Calculated properties

Within r²SCAN with spin–orbit coupling, K3(BF4)F2 (Cmc21) is found to have a valence-band spin splitting of 23 meV and a spin-orbit-induced spin splitting in the conduction band of 0.00 meV.